Computed values

VAuGa2 intermetallic (No. 123) was studied in DFT-LDA, where its DOS within ~0.2 eV of EF equals 0.423 states/eV per atom and its average electron speed at the Fermi level equals 3.989 10⁵ m/s.
CaLaRhPt (Amm2) was studied in MACE-MPA-0 (machine-learned potential) (remark: without LO-TO splitting), where its highest Γ-point phonon frequency equals 174 1/cm.
Within r2SCAN+rVV10, the tungsten titanium molybdenum selenide W2TiMoSe8 (No. 25) (applied [010]–[100] shear of +0.75%) is found to have a frequency of the lowest Γ-point optical mode (negative values denote imaginary frequencies) of 21.86 1/cm.
Within MACE-MPA-0 (machine-learned potential), the cesium gold oxide CsAuO2 (No. 63) is found to have an E_f of -0.94 eV per atom.
Within PET-MAD-S 1.6 (machine-learned potential), SrCaPt2Al (Imm2) is found to have an E_f of -1.00 eV per atom.
CdBaB2O5 (No. 5) was studied in r2SCAN meta-GGA, where its average Cd-site bond length (4 nearest neighbors) equals 2.175 Å.
Within rVV10, GaTlO2Cl2 (No. 15) (remark: doubtful) is found to have an orientationally averaged effective hole mass (harmonic average) of 1.947 m_e.
Mg6IrRh2Cu3 intermetallic (No. 12) (3 GPa) was studied in r2SCAN meta-GGA, where its atomic volume equals 14.4 Å3/atom.
Within WC, the vanadium manganese silicide V2Mn3Si (No. 166) (remark: doubtful) is found to have a DOS within ~0.2 eV of EF of 1.078 states/eV per atom, a spin polarisation near the Fermi level of 45.97 % and a largest local spin magnetic moment μ_spin of 1.304 μB.
Within vdW-DF3-opt1, the yttrium scandium indium nitride YScIn2N4 (No. 99) is found to have an atomic volume of 12.8 Å3/atom.
ScCN2F (No. 63) was studied in DFT (PBEsol), where its electron band mass equals 0.54 m_e.
Within optB88-vdW, the niobium sulfide NbS2 (No. 166) is found to have an atomic volume of 20.2 Å3/atom.